DFT results

At the optB88-vdW//rev-vdW-DF2 level, cyclo[C(CHCH3)CHCHCHCH] adsorbate on the Al-terminated (100) surface of RuAl (remark: the same calculation in rev-vdW-DF2 missed its lab check) shows an adsorption energy (negative if bound) of -2.68 eV and a formation energy (against CH4(g) and H2(g)) of 5.53 eV.
According to HSE06 ΔSCF on r2SCAN geometries, the H_i defect in h-BN in P63/mmc (at the measured lattice, charge +1, atom: B with 3 N at 1.42 to 1.53 Å, 2.0 Å from the defect) (remark: such values missed their lab check, which had only other elements) has a core-level B 1s binding-energy shift (relative to the perfect crystal) of 1.75 eV.
According to r2SCAN+rVV10, rutile TiO2 ((111) film strained 25% of the way to the lattice of RhO2, space group C2/m, the ideal rutile cell's axes a ≤ b) (remark: not checked against measurements; its symmetry isn't settled) has a lattice constant a of 4.570 Å, a lattice constant b of 4.570 Å, a lattice constant c of 2.958 Å, a volume per formula unit of 30.89 Å³ and a largest deviation of a cell angle from 90° of 0.4 degrees.
According to PBEsol, H_i in the W(110)/a-HfO2/W(110) stack with 6.2 excess O per nm² (interface 1, 1.2 Å from the electrode's surface plane, 8.8×10¹³ /cm²) (remark: one site in one model; only its sign was checked against measurements) has a shift of the electron barrier (positive if the effective work function rises) of 0.02 eV.
According to harmonic transition-state theory on RPBE//rev-vdW-DF2, the surface dissociation step Al(C2H5)I2* + * → Al(C2H5)I* + I* on Al/Sc-terminated Al3Sc(111) has a log10 of the forward rate constant in s⁻¹ (200 °C) of 11.5, a log10 of the forward rate constant in s⁻¹ (300 °C) of 11.7, a log10 of the forward rate constant in s⁻¹ (400 °C) of 11.8, a log10 of the backward rate constant in s⁻¹ (300 °C, per site at unit coverages) of 9.7 and a log10 of the reaction probability per collision from the gas (300 °C) of 0.0.
At the r2SCAN-D4//ωB97X-D3(BJ) level, electron-impact dissociative attachment of WO2 gas forming WO and O⁻ (remark: not checked against measurements; a ground state's spin is unsure) shows a thermochemical threshold energy at 0 K of 5.84 eV.
According to harmonic transition-state theory on optB88-vdW//rev-vdW-DF2, the AlH(CH3)2Cl* + TiCl3* ⟶ Ti(CH3)Cl3* + AlH(CH3)Cl* step at the Al-terminated γ-TiAl (110) slab (remark: the same calculation in rev-vdW-DF2 missed its lab check on barriers; a bond is so stretched that an adsorbate may be little more than its pieces) has a log10 of the forward rate constant in s⁻¹ (200 °C, per site at unit coverages) of 5.9, a log10 of the forward rate constant in s⁻¹ (300 °C, per site at unit coverages) of 7.0 and a log10 of the forward rate constant in s⁻¹ (400 °C, per site at unit coverages) of 7.8.
At the PBE0-D3(BJ)//ωB97X-D3(BJ) level, the gas-phase dissociative electron attachment e⁻ + PO2Cl → POCl + O⁻ (remark: not checked against measurements) shows a thermochemical threshold energy at 0 K of 3.46 eV.